compound  symmetry  method  remark  undoped thermopower S at 600 K with relaxation time inversely proportional to the DOS [μV/K]
SbAsTe₃  No. 12  r2SCAN + spin-orbit coupling  The undoped crystal's own electrons and holes change the coefficient by 10 μV/K or more up to 10¹⁸ per cm³ at 300 K, up to 10¹⁹ at 600 K and up to 10²⁰ at 900 K, and the second set's often at heavier doping and lower temperature too. Those values, of which some even have their sign reversed, hang on the gap, and on giving electrons and holes the same relaxation time. r2SCAN usually makes a gap too narrow. HSE06 gives these bands a gap of 0.35 eV  7